With r2SCAN+rVV10, we obtain for a surface Si atom (bonded to Ti, and to 2 O of the adsorbate; 0.7 Å above the adsorbate-free surface's top heavy atom) beside reacted RuO4 (split into O3Ru (on Si and Ti) and O (on Si and Ti)) on bare C54-phase TiSi2(001) (coverage 0.64 × 10¹⁴ cm⁻²) (remark: the thin slab distorts; the surface is metastable, as it has a lower form; other products may be lower) a d(Si–Ti) of 2.49 Å, a shortest Si–O bond length to the adsorbate of 1.68 Å and a longest surface–adsorbate Si–O bond of 1.71 Å.